We ran r2SCAN+rVV10 on palladium selenide (Pd3Se2) (R32, #155) (wavelength: 550, thickness: 10) and found that its lowest of the three principal plasma energies is 3.46 eV, its ratio of the two largest principal plasma energies (smaller/larger) is 0.98, its reflectivity R(λ = 550 nm) is 64 %, its Q_LSP (−ε′/ε″) at 550 nm is 0.67, its perceptual lightness L* is 82 and its a* is -3. We ran DFT (r2SCAN) on strontium platinum boride (SrPt2B) (P6_222, #180) and found that its lowest of the three principal plasma energies is 2.21 eV, its ratio of the two largest principal plasma energies (smaller/larger) is 0.56, its Q_LSP (−ε′/ε″) at 633 nm is 0.14, its reflectivity R(λ = 633 nm) is 52 %, its polarization contrast in reflectance at 633 nm is 6 points and its imaginary part of the interband dielectric function averaged over 800–2500 nm is 30.2. We ran DFT (r2SCAN) on magnesium titanium oxide (MgTi2O4) (R3m, #160) and found that its lowest of the three principal plasma energies is 0.19 eV, its ratio of the two largest principal plasma energies (smaller/larger) is 1, its flat-surface solar absorptance is 65 %, its luminous transmittance in daylight (10 nm film) is 97 %, its Q_LSP (−ε′/ε″) at 633 nm is 0.83 and its reflectivity R(λ = 633 nm) is 25 %. We ran r2SCAN+rVV10 on silver tin selenide (AgSn2Se3) (P-3m1, #164) and found that its lowest of the three principal plasma energies is 4.15 eV, its ratio of the two largest principal plasma energies (smaller/larger) is 0.94, its flat-surface solar absorptance is 51 %, its luminous transmittance in daylight (10 nm film) is 28 %, its Q_LSP (−ε′/ε″) at 633 nm is 0.00 and its reflectivity R(λ = 633 nm) is 53 %. When Pt2In3 intermetallic (P-3m1, #164) (wavelength: 633, thickness: 10) is calculated with r2SCAN+rVV10, the lowest of the three principal plasma energies is 4.28 eV, the ratio of the two largest principal plasma energies (smaller/larger) is 1, the reflectivity R(λ = 633 nm) is 54 %, the Q_LSP (−ε′/ε″) at 633 nm is 0.00, the perceptual lightness L* is 79 and the a* is 0.00. We ran DFT (r2SCAN) on Pd2InAl intermetallic (Fm-3m, #225) and found that its lowest of the three principal plasma energies is 8.24 eV, its ratio of the two largest principal plasma energies (smaller/larger) is 1, its flat-surface solar absorptance is 27 %, its luminous transmittance in daylight (200 nm film) is 0.00 %, its Q_LSP (−ε′/ε″) at 555 nm is 0.00 and its reflectivity R(λ = 555 nm) is 24 %. We ran DFT-PBEsol on fluorite-type CoSi2 (Fm-3m) (wavelength: 555, thickness: 200) and found that its lowest of the three principal plasma energies is 6.46 eV, its ratio of the two largest principal plasma energies (smaller/larger) is 1, its reflectivity R(λ = 555 nm) is 30 %, its Q_LSP (−ε′/ε″) at 555 nm is 0.00, its perceptual lightness L* is 61.8 and its a* is -2. When Ta6Nb5Rh intermetallic (Immm, #71) (wavelength: 633, thickness: 10) is calculated with DFT-PBEsol, the lowest of the three principal plasma energies is 5.52 eV, the ratio of the two largest principal plasma energies (smaller/larger) is 0.79, the reflectivity R(λ = 633 nm) is 64 %, the Q_LSP (−ε′/ε″) at 633 nm is 0.38, the perceptual lightness L* is 82 and the a* is 2. We ran DFT-PBEsol on praseodymium palladium oxide (PrPd2O4) (I4_1/a, #88) (wavelength: 633, thickness: 10) and found that its lowest of the three principal plasma energies is 0.63 eV, its ratio of the two largest principal plasma energies (smaller/larger) is 1, its reflectivity R(λ = 633 nm) is 21 %, its Q_LSP (−ε′/ε″) at 633 nm is 0.00, its perceptual lightness L* is 58 and its a* is -2. We ran DFT (r2SCAN) on barium zirconium sulfide (BaZr4S8) (R-3m, #166) and found that its lowest of the three principal plasma energies is 0.64 eV, its ratio of the two largest principal plasma energies (smaller/larger) is 1, its flat-surface solar absorptance is 69 %, its luminous transmittance in daylight (10 nm film) is 78 %, its Q_LSP (−ε′/ε″) at 633 nm is 0.00 and its reflectivity R(λ = 633 nm) is 17 %. When Pr3SbTe2 (Immm, #71) (wavelength: 633, thickness: 10) is calculated with DFT-PBEsol, the lowest of the three principal plasma energies is 4.45 eV, the ratio of the two largest principal plasma energies (smaller/larger) is 0.94, the reflectivity R(λ = 633 nm) is 28 %, the Q_LSP (−ε′/ε″) at 633 nm is 0.00, the perceptual lightness L* is 63 and the a* is -3. We ran r2SCAN+rVV10 on Rb3In2Sb2 (Immm) and found that its lowest of the three principal plasma energies is 0.21 eV, its ratio of the two largest principal plasma energies (smaller/larger) is 0.98, its flat-surface solar absorptance is 70 %, its luminous transmittance in daylight (200 nm film) is 0.00 %, its Q_LSP (−ε′/ε″) at 555 nm is 0.00 and its reflectivity R(λ = 555 nm) is 30 %. We ran DFT (r2SCAN) on La2BiO2 (I4/mmm) and found that its lowest of the three principal plasma energies is 0.16 eV, its ratio of the two largest principal plasma energies (smaller/larger) is 1, its flat-surface solar absorptance is 52 %, its luminous transmittance in daylight (10 nm film) is 92 %, its Q_LSP (−ε′/ε″) at 633 nm is 0.00 and its reflectivity R(λ = 633 nm) is 41 %. We ran DFT-PBEsol on scandium titanium oxide (ScTi2O5) (C2/c, #15) (wavelength: 633, thickness: 10) and found that its lowest of the three principal plasma energies is 1.38 eV, its ratio of the two largest principal plasma energies (smaller/larger) is 0.84, its transparency bandwidth above the lowest plasmon energy is 0.29 eV, its reflectivity R(λ = 633 nm) is 10 %, its Q_LSP (−ε′/ε″) at 633 nm is 0.00 and its perceptual lightness L* is 42. When Hf4SiN3 (P6_3/mmc, #194) (wavelength: 532, thickness: 10) is calculated with DFT-PBEsol, the lowest of the three principal plasma energies is 4.89 eV, the ratio of the two largest principal plasma energies (smaller/larger) is 0.99, the reflectivity R(λ = 532 nm) is 67 %, the Q_LSP (−ε′/ε″) at 532 nm is 0.715, the perceptual lightness L* is 86 and the a* is 0.00. When Sc7Al3 intermetallic (Cmmm, #65) (wavelength: 800, thickness: 10) is calculated with DFT (r2SCAN), the lowest of the three principal plasma energies is 1.00 eV, the ratio of the two largest principal plasma energies (smaller/larger) is 0.98, the reflectivity R(λ = 800 nm) is 64 %, the Q_LSP (−ε′/ε″) at 800 nm is 0.271, the perceptual lightness L* is 79 and the a* is 3. We ran DFT-PBEsol on TiNi6Ga intermetallic (P4/mmm, #123) (wavelength: 555, thickness: 200) and found that its lowest of the three principal plasma energies is 2.91 eV, its ratio of the two largest principal plasma energies (smaller/larger) is 1, its reflectivity R(λ = 555 nm) is 62 %, its Q_LSP (−ε′/ε″) at 555 nm is 0.30, its perceptual lightness L* is 84 and its a* is 3. We ran r2SCAN+rVV10 on yttrium indium selenide (Y2In2Se5) (P-3m1, #164) and found that its lowest of the three principal plasma energies is 0.22 eV, its ratio of the two largest principal plasma energies (smaller/larger) is 1, its flat-surface solar absorptance is 68 %, its luminous transmittance in daylight (10 nm film) is 54 %, its Q_LSP (−ε′/ε″) at 1550 nm is 0.34 and its reflectivity R(λ = 1550 nm) is 59 %. When strontium bismuth oxide (Sr5Bi3O12) (P-1, #2) is calculated with DFT (r2SCAN), the lowest of the three principal plasma energies is 0.32 eV, the ratio of the two largest principal plasma energies (smaller/larger) is 0.55, the flat-surface solar absorptance is 83 %, the luminous transmittance in daylight (10 nm film) is 75 %, the Q_LSP (−ε′/ε″) at 633 nm is 0.00 and the reflectivity R(λ = 633 nm) is 17 %. We ran DFT (r2SCAN) on AlB2 (P6/mmm) and found that its lowest of the three principal plasma energies is 8.44 eV, its ratio of the two largest principal plasma energies (smaller/larger) is 0.80, its flat-surface solar absorptance is 23 %, its luminous transmittance in daylight (10 nm film) is 59 %, its Q_LSP (−ε′/ε″) at 633 nm is 2.96 and its reflectivity R(λ = 633 nm) is 75 %. We ran DFT (r2SCAN) on Ti4NbIn3 intermetallic (I4/mmm, #139) (wavelength: 633, thickness: 10) and found that its lowest of the three principal plasma energies is 1.57 eV, its ratio of the two largest principal plasma energies (smaller/larger) is 1, its reflectivity R(λ = 633 nm) is 57 %, its Q_LSP (−ε′/ε″) at 633 nm is 0.00, its perceptual lightness L* is 80 and its a* is -2. When 3R-TaS2 (R3m) is calculated with DFT (r2SCAN), the lowest of the three principal plasma energies is 0.60 eV, the ratio of the two largest principal plasma energies (smaller/larger) is 1, the flat-surface solar absorptance is 69 %, the luminous transmittance in daylight (10 nm film) is 72 %, the Q_LSP (−ε′/ε″) at 633 nm is 0.00 and the reflectivity R(λ = 633 nm) is 22 %. We ran DFT-PBEsol on InNb3N4 (Pm-3m) (wavelength: 800, thickness: 10) and found that its lowest of the three principal plasma energies is 7.34 eV, its ratio of the two largest principal plasma energies (smaller/larger) is 1, its reflectivity R(λ = 800 nm) is 92 %, its Q_LSP (−ε′/ε″) at 800 nm is 3.96, its perceptual lightness L* is 89 and its a* is 0.00. We ran DFT (r2SCAN) on barium titanium tantalum oxide (Ba6Ti7Ta9O42) (Cm, #8) and found that its lowest of the three principal plasma energies is 0.85 eV, its ratio of the two largest principal plasma energies (smaller/larger) is 0.76, its flat-surface solar absorptance is 86 %, its luminous transmittance in daylight (10 nm film) is 93 %, its Q_LSP (−ε′/ε″) at 633 nm is 0.00 and its reflectivity R(λ = 633 nm) is 15 %. When rock-salt scandium monoselenide (Fm-3m, #225) is calculated with DFT (r2SCAN), the lowest of the three principal plasma energies is 6.01 eV, the ratio of the two largest principal plasma energies (smaller/larger) is 1, the flat-surface solar absorptance is 36 %, the luminous transmittance in daylight (200 nm film) is 1 %, the Q_LSP (−ε′/ε″) at 555 nm is 0.95 and the reflectivity R(λ = 555 nm) is 48 %. We ran DFT (r2SCAN) on Sr3Pd2P3 (P-62m) and found that its lowest of the three principal plasma energies is 1.92 eV, its ratio of the two largest principal plasma energies (smaller/larger) is 1, its flat-surface solar absorptance is 56 %, its luminous transmittance in daylight (10 nm film) is 55 %, its Q_LSP (−ε′/ε″) at 633 nm is 0.00 and its reflectivity R(λ = 633 nm) is 19 %. We ran DFT (r2SCAN) on Cu5Au intermetallic (Cmmm, #65) (wavelength: 1550, thickness: 10) and found that its lowest of the three principal plasma energies is 7.96 eV, its ratio of the two largest principal plasma energies (smaller/larger) is 0.97, its reflectivity R(λ = 1550 nm) is 96 %, its Q_LSP (−ε′/ε″) at 1550 nm is 4.61, its perceptual lightness L* is 85 and its a* is 0.00. We ran r2SCAN+rVV10 on lithium fluoride (Li3F2) (R-3m, #166) and found that its lowest of the three principal plasma energies is 0.24 eV, its ratio of the two largest principal plasma energies (smaller/larger) is 1, its flat-surface solar absorptance is 36 %, its luminous transmittance in daylight (10 nm film) is 97 %, its Q_LSP (−ε′/ε″) at 633 nm is 8.82 and its reflectivity R(λ = 633 nm) is 65 %. We ran DFT-PBEsol on CoPt2Al4 intermetallic (R-3m, #166) (wavelength: 633, thickness: 10) and found that its lowest of the three principal plasma energies is 3.37 eV, its ratio of the two largest principal plasma energies (smaller/larger) is 1, its reflectivity R(λ = 633 nm) is 53 %, its Q_LSP (−ε′/ε″) at 633 nm is 0.05, its perceptual lightness L* is 79 and its a* is -5. When magnesium palladium telluride (MgPd5Te) (P4/mmm, #123) (wavelength: 500, thickness: 10) is calculated with DFT (r2SCAN), the lowest of the three principal plasma energies is 3.00 eV, the ratio of the two largest principal plasma energies (smaller/larger) is 0.74, the reflectivity R(λ = 500 nm) is 61 %, the Q_LSP (−ε′/ε″) at 500 nm is 0.57, the perceptual lightness L* is 83 and the a* is 0.00. We ran DFT-PBEsol on Sc3Co2Ge3 (Cmcm) (wavelength: 633, thickness: 10) and found that its lowest of the three principal plasma energies is 1.85 eV, its ratio of the two largest principal plasma energies (smaller/larger) is 0.70, its reflectivity R(λ = 633 nm) is 50 %, its Q_LSP (−ε′/ε″) at 633 nm is 0.00, its perceptual lightness L* is 74 and its a* is 4. When ZrSeBr (Pmmn, #59) is calculated with DFT (r2SCAN), the lowest of the three principal plasma energies is 0.74 eV, the ratio of the two largest principal plasma energies (smaller/larger) is 0.60, the flat-surface solar absorptance is 60 %, the luminous transmittance in daylight (10 nm film) is 73 %, the Q_LSP (−ε′/ε″) at 633 nm is 0.00 and the reflectivity R(λ = 633 nm) is 26 %.